Simulation summary

According to MACE-MPA-0 (machine-learned potential), InGa3Al2N6 [P3m1] has an incompressibility of 158 GPa.
At the PBEsol level, Ti4MoN5 [C2/m] shows an incompressibility of 310 GPa.
According to PBEsol, ordered Si0.125Ge0.875 [P-43m] has an incompressibility of 72 GPa.
According to PBEsol, Al5InP3As3 [Cm] has an incompressibility of 76 GPa.